formula, space group, system, functional, remark, result
single Ag adatom on bare rutile TiO2(110), -, unreacted with the surface, rev-vdW-DF2, the same calculation in r2SCAN+rVV10 missed its lab check; depends on the slab's thickness, Eb = E_slab + E_atom − E_slab+atom 0.82 eV
amorphous In-Ga-Zn oxide (In:Ga:Zn = 4:1:1), -, "12 Zn atoms, defect-free, quenched sample 5", r²SCAN with semicore states, such values missed their lab check; a learned potential made the glass, site-averaged absolute value of C_Q for ⁶⁷Zn (all Zn sites) 17.7 MHz; mean absolute ⁶⁷Zn quadrupolar coupling constant C_Q over the 6 sites coordinated by 4 O atoms 19.6 MHz; mean absolute ⁶⁷Zn quadrupolar coupling constant C_Q over the 6 sites coordinated by 5 O atoms 15.8 MHz
"initially bare Ir(100), after adsorbing 10.2 S per nm²", -, 1.18 nm² cell, rev-vdW-DF2//r²SCAN+rVV10, r2SCAN+rVV10 missed its lab check on level shifts, electronic work function 5.25 eV; Δφ vs. the unmodified surface -0.55 eV
monoclinic HfO2, P21/c, "Ba on Hf's site next to Ta on Hf's site, net spin 1 μB at charge +2 and 0 μB at charge +1", HISS, "the host also self-traps holes; such barriers missed their lab check, and real ones can be far lower", "classical hole capture barrier at charge +1 from the configuration coordinate diagram 0.03 eV; ΔEb for h⁺ capture (Marcus), initial charge state +1 0.03 eV"
isolated Cu adatom on Hf(0001) at an A step (square microfacet), -, -, r²SCAN+rVV10, the slab's magnetism may be an artefact, E_step − E_terrace (adatom at the lower step edge) -0.593 eV
N_O near the SiO2/Al0.25Ga0.75N heterointerface on the polar faces, -, "1.3 Å into the amorphous SiO2 from interface 1, the metal face, (0001), of Al0.25Ga0.75N against SiO2, at a site bonded to 1 Ga + 2 Si", HISS, one site in one model; the same calculation in HSE06 missed its lab check, "trap energy ET − EV for the +1/0 transition, with respect to the Al0.25Ga0.75N valence band 0.47 eV; trap energy ET − EV for the 0/-1 transition, with respect to the Al0.25Ga0.75N valence band 2.11 eV"
amorphous GaZnO_x (Ga/Zn = 2/1), -, "Ga atom (bonded to 4 O at 1.82 to 1.90 Å) (the highest in coupling of 4 such), defect-free, quenched sample 7", r²SCAN with semicore states, such values missed their lab check; a learned potential made the glass, ⁷¹Ga quadrupole coupling constant (C_Q) 18.6 MHz
amorphous In-Zn oxide (In:Zn = 2:1), -, "O atom (bonded to 2 In and 1 Zn; 2.98 Å from the defect) at an O vacancy holding one H (charge -1; as H on metal; the missing O was bonded to 4 In; nearest metals In at 1.7 Å, In at 2.4 Å, In at 2.5 Å, In at 2.5 Å and Zn at 2.8 Å)", r2SCAN, "not checked against measurements; a learned potential made the glass; it may ionize in a larger cell; metals trap two of the electrons, and in HSE06 such forms are almost never as stable as charge +1; includes a lasting rearrangement of the glass; without the cell's charged background, about 0.2 eV higher per unit of positive charge; with the core hole its sign may differ", "initial-state contribution to the O 1s binding energy shift from the average over O atoms in the defect-free film 0.07 eV; O 1s binding energy shift in the initial-state approximation, relative to the same atom without the defect 0.03 eV"
amorphous In-Ga-Zn oxide (In:Ga:Zn = 3:2:1), -, "Ga atom (bonded to 4 O; to 5 O without the defect; 2.20 Å from the defect) at an O vacancy holding one H (charge -1; as H on metal; the missing O was bonded to 1 In, 2 Ga and 1 Zn; nearest metals Ga at 1.8 Å, Ga at 2.2 Å, In at 2.5 Å, Ga at 3.0 Å and Zn at 3.2 Å)", LAK on r²SCAN geometries, "such values missed their lab check; a learned potential made the glass; it may ionize in a larger cell; metals trap two of the electrons, and in HSE06 such forms are almost never as stable as charge +1; includes a lasting rearrangement of the glass", ⁷¹Ga quadrupole coupling constant (C_Q) 25.0 MHz
"Cl-covered Rh(100) at a coverage of 13.9 Cl atoms/nm², starting from the clean surface", -, 1.15 nm² cell, r²SCAN+rVV10, "a rebuilt layer, which a real surface needn't reach; its electronic state is in doubt; r2SCAN+rVV10's magnetism here may be an artefact", average Bader charge before modification on lifted surface Rh bonded to 6 added Cl -0.04 e; average Bader charge after modification on lifted surface Rh bonded to 6 added Cl 0.97 e
Ruddlesden-Popper-type Sr4Ti3O10 with calcium substituting for 2 of the strontium atoms in 2 formula units, -, "lowest arrangement found, stress-free, space group Pc, the ideal Ruddlesden-Popper cell's axes a ≤ b", PBEsol on r²SCAN+rVV10 geometries, not checked against measurements; the Ruddlesden-Popper cell can't hold tilts that may lower it, "average Born effective charge of Ti along the a axis 6.95 e; mean Born effective charge Z*bb of Ti 6.95 e; avg. Ti Born effective charge (BEC, cc component) 6.16 e; average Born effective charge of O along the a axis -3.06 e; mean Born effective charge Z*bb of O -3.06 e; avg. O Born effective charge (BEC, cc component) -2.91 e"
dissociation of adsorbed CH3C(C)NCCH2 into adsorbed CH3CC and CH2CN on Al/Cu-terminated η2-CuAl(001) (axis setting b < c < a), -, -, rev-vdW-DF2, not checked against measurements, reaction energy at infinite separation of the adsorbed species 0.11 eV
4H-SiC, -, "substitutional chlorine impurity at the carbon site next to a substitutional nitrogen impurity at the carbon site (ClC–NC), 4H polytype, charge -1, spin 1/2, on the hexagonal site of C and the hexagonal site of C, about C1 symmetry, nucleus: Si with 3 C at 1.83 to 1.84 Å and 1 Cl at 2.43 Å, with the most spin", HSE06, -, spin density integrated over the atom's Voronoi cell 0.300 electrons; s-projected spin magnetization within the atom's PAW sphere 0.013 electrons; atomic p spin population ρp (PAW sphere) 0.117 electrons; d-orbital spin population in the atom's PAW sphere 0.017 electrons
wurtzite GaN, P6_3mc, "substitutional arsenic impurity at the nitrogen site next to a vacant nitrogen site (AsN–VN), net spin 0 μB at charge +1 and 1 μB at charge 0, in a metastable form at charge +1", HSE06, -, mass-weighted atomic displacement between the relaxed +1 and 0 charge states 3.09 amu^½ Å; maximum atomic displacement between charge states +1 and 0 0.20 angstrom
rutile GeO2 (P42/mnm) doped with Sb on 4.17% of the Ge sites (1.5×10²¹ cm⁻³), -, "periodic array of neutral dopants, at the undoped r2SCAN lattice, no spin-orbit coupling", TASK on r²SCAN geometries, the same calculation in HSE06 missed its lab check, calculated Δ(EC − EV) on doping for the host-like band edges -0.090 eV
w-AlN, -, "substitutional beryllium impurity at the aluminum site next to a substitutional germanium impurity at the aluminum site (BeAl–GeAl), charge +1, spin 1/2, about C1 symmetry, nucleus: N with 4 Al at 1.89 to 1.90 Å, 2.88 Å from the atom with the most spin", HSE06, -, atomic p spin population ρp (PAW sphere) 0.032 electrons
Nb, Im-3m, "substitutional Cu (Nb site) at the 1/2⟨111⟩ dislocation of edge character, Burgers vector 1/2⟨111⟩, line along ⟨112⟩, glide plane (110), one defect per 8.0 Å of line", r²SCAN on PBEsol geometries, this method missed its lab check in other metals, "Eb to the dislocation, positive if attractive 0.59 eV"
GaSb (space group F-43m) doped with 5.5×10²⁰ cm⁻³ Zn occupying 3.12% of the Ga sublattice, -, "periodic array of neutral dopants, at the undoped r2SCAN+rVV10 lattice, no spin-orbit coupling", r2SCAN, not checked against measurements, hole Fermi energy (Ev − EF) with the acceptors replaced by host atoms and their holes compensated by jellium 0.253 eV
N dangling bond (backed by two Si) with added F near the interface of Si3N4 on the polar faces of GaN, -, "2.5 Å into the amorphous Si3N4 from interface 2, the N face, (000-1), of GaN against Si3N4", HSE06, one site in one model; the glass itself may hold the carrier; a lower structure may be missing; the passivant doesn't stay bonded at the defect; the defect moves or rebonds away from this site; this method missed its lab check, "trap energy ET − EV for the +2/+1 transition, with respect to the GaN valence band 0.78 eV"
the transition state of the gas-phase protolysis SiCl2(CH3)2 + HCl → SiCl3CH3 + CH4, -, singlet path, ωB97X-D3(BJ), -, H···C separation in the nascent bond 1.24 angstrom; H–C Mayer bond order (forming bond) 0.50
free-standing (101) slab of polar orthorhombic (Pca21) ZrO2 with 8 cation layers, -, "polar axis c, with 1 HCl taken up on each face per 37 Å² cell, faces named by its polarization as cut", r²SCAN on r²SCAN+rVV10 geometries, "not checked against measurements; the film left that phase as it relaxed, and what it became depends on the search; the bare film is only metastable", "mean HCl uptake energy per molecule, relative to the adsorbate-free film (negative if downhill) -2.920 eV"
α-Al2O3, -, "substitutional carbon impurity at the aluminum site next to a substitutional zinc impurity at the aluminum site (CAl–ZnAl), in its lowest form at each charge", r2SCAN, its two charges lie on unlike sites or axes; not checked against measurements, "(+/0) donor level above the valence band 0.50 eV; pressure dependence of the (+1/0) level above EV, d(ET − EV)/dP -1 meV/GPa; pressure coefficient of the depth of the (+1/0) charge transition level below the conduction band edge 51 meV/GPa"
"Si(OH)-Si + NH2O⁻ reaction in water (Si–Si cleavage, (111)-like corner of the H-capped Si10 cage)", -, "3 further explicit waters, etchant at 1 mol/L, associative path", r²SCAN-D4/SMD//B3LYP-D4, this method missed its lab check; the change with temperature is unreliable, log10(k_Eyring/s⁻¹) per bond at 80 °C with 1 mol/L etchant 5.6
diamond cubic Si, -, "substitutional nitrogen dopant next to interstitial oxygen (N_{Si}–O_{i}), net spin 0 μB at charge +1 and 1 μB at charge 0", HSE06 + one-dimensional multiphonon theory, "one vibration describes it poorly; such values missed their lab check badly, and real capture can be far faster", "hole-capture cross section of the 0 charge state at 300 K, direct multiphonon process 4e-14 cm²; hole-capture cross section of the 0 charge state at 150 K, direct multiphonon process 5.4e-14 cm²; hole-capture cross section of the 0 charge state at 450 K, direct multiphonon process 3.4e-14 cm²; hole trapping coefficient at 300 K via direct multiphonon emission, trap charge state 0 prior to capture 6.2e-07 cm³/s; apparent activation energy Eσ for hole capture at charge 0, from the cross-section near 300 K -0.01 eV"